Computed values

r2SCAN meta-GGA predicts that Al1 Ir1 Si1 [#216] has an E_form of -0.67 eV/atom.
r2SCAN meta-GGA predicts that Cr1 Fe1 P2 [#31] has an E_form of -0.46 eV/atom.
r2SCAN+rVV10 gives Cl1 F3 Sn1 [#107] an E_form of -2.29 eV/atom.
r2SCAN+rVV10 predicts that B1 Cl3 I1 K1 [#4] has an E_form of -1.34 eV/atom.
r2SCAN+rVV10 gives Cl1 Cr1 O1 [#59] an E_form of -2.06 eV/atom. As measured, it has a formation enthalpy of -566.47 kJ/mol, or -1.957 eV/atom (298 K).
r2SCAN meta-GGA predicts that ilmenite-type ZnSnO3 has an E_form of -1.72 eV/atom.
r2SCAN+rVV10 predicts that BaYSb [I4/mmm] has an E_form of -1.04 eV/atom.
r2SCAN meta-GGA gives Au2 Sn1 U1 [#139] an E_form of -0.44 eV/atom.